Simulation summary

compound, symmetry, experimental value, functional, result
titanium monoboride, Cmcm, TiB (Pnma): linear thermal expansion coefficient 8.6 10⁻⁶/K, "PBEsol, quasi-harmonic to first order", average linear thermal expansion coefficient at 300 K (PBEsol) 5.8 ppm/K; DFT-PBEsol average linear TEC in the range 300–1000 K 7.4 ppm/K; thermodynamic Gruneisen parameter γth from PBEsol at T = 300 K 1.29
manganese rhodium phosphide (MnRh₃P), P4/nmm, -, r²SCAN, current spin polarization P (majority minus minority) 0.0 %; lowest intraband plasma frequency over all polarization directions 1.12 eV; max. eigenvalue of the ωp tensor 4.34 eV; ρ × λ 15.3 10⁻¹⁶ Ω m²; resistivity–mean free path product along the most favorable axis 10.7 10⁻¹⁶ Ω m²; resistivity times electron mean free path along the axis where the product is largest 101.3 10⁻¹⁶ Ω m²
LiClF₂, C2/m, -, r2SCAN+rVV10, volume per atom 13 A^3/atom
KBaCePaO₆, F-43m, -, HSE, theoretical minimum direct energy gap 4.12 eV